Calculated properties

When tetragonal Al1 Pd2 Ta1 (space group P4/mmm) is calculated with HSE, the elastic constant C13 is 168.8 GPa, the elastic constant C33 is 259.9 GPa, the elastic constant C44 is 117.3 GPa, the Poisson's ratio (Hill average) is 0.327, the longitudinal speed of sound in a polycrystal is 5.053 km/s and the transverse speed of sound in a polycrystal is 2.560 km/s.